First-principles data

With r²SCAN+U, we obtain for the (10-1) Na4CoO4 surface (P-1, No. 2) (terminated by Na over NaO) a direction-averaged surface stress (tensile positive) of 0.1 N/m.

Calculations on the (11-20) Ba3Ir(CN)3 surface (P63/m, No. 176) (terminated by N (out of BaN) over Ba, N, C, Ba (out of BaN) and BaCN) with r²SCAN yield a direction-averaged surface stress (tensile positive) of 0.6 N/m.

Calculations on the (100) (NH4)2PaF7 surface (P21/c, No. 14) (terminated by half a plane of H2F2 over H) with r²SCAN+rVV10 yield a direction-averaged surface stress (tensile positive) of 0.1 N/m.

With r²SCAN, we obtain for the (0001) HfZr3Ru4 surface (R-3m, No. 166) (terminated by half a plane of Zr over Ru, Zr, Ru and Hf) a direction-averaged surface stress (tensile positive) of 2.0 N/m.

With r²SCAN, we obtain for the (001) Cu3PSe4 surface (I-42m, No. 121) (terminated by half a plane of Cu over 2 Se) a direction-averaged surface stress (tensile positive) of 0.1 N/m.

With r²SCAN, we obtain for the (110) TaVB3 surface (Cmcm, No. 63) (terminated by Ta over V) a direction-averaged surface stress (tensile positive) of 2.9 N/m.

Calculations on the (100) BaAu2Sb2 surface (P21/m, No. 11) (terminated by Au over BaAuSb) with r²SCAN+rVV10 yield a direction-averaged surface stress (tensile positive) of 1.2 N/m.

Calculations on the (10-14) SrInSn surface (P63/mmc, No. 194) (terminated by In over Sn, Sn, In and 4 Sr) with r²SCAN yield a direction-averaged surface stress (tensile positive) of 0.9 N/m.

Calculations on the (103) surface of Sr3Nb2O7 (I4/mmm) (ending in half a plane of O over Sr) with r²SCAN yield a direction-averaged surface stress (tensile positive) of 0.6 N/m.

With r²SCAN+rVV10, we obtain for the (101) surface of ThBi2 (P4/nmm) (ending in Bi over Bi and Th) a direction-averaged surface stress (tensile positive) of 1.4 N/m.

With r²SCAN, we obtain for the (20-1) surface of Bi2RuO6 (C2/m) (ending in O over O, O and RuO) a direction-averaged surface stress (tensile positive) of 0.4 N/m.

Calculations on the (100) Zr5Ni4Al surface (P4/m, No. 83) (terminated by half a plane of Zr over Ni) with r²SCAN yield a direction-averaged surface stress (tensile positive) of 1.6 N/m.

Calculations on the (10-1) ScHf3S6 surface (C2/m, No. 12) (terminated by ScHf3S6 over ScHf3S6) with r²SCAN yield a direction-averaged surface stress (tensile positive) of 1.4 N/m.

Calculations on the (131) HfZr2C3 surface (C2/m, No. 12) (terminated by HfZr2C3 over HfZr2C3) with r²SCAN yield a direction-averaged surface stress (tensile positive) of 3.0 N/m.

With r²SCAN, we obtain for the (100) surface of EuRhGe3 (I4mm) (ending in EuRhGe3 over EuRhGe3) a direction-averaged surface stress (tensile positive) of 1.7 N/m.

With r²SCAN+rVV10, we obtain for the (10-1) HgAs2 surface (C2/m, No. 12) (terminated by half a plane of Hg over As) a direction-averaged surface stress (tensile positive) of -0.2 N/m.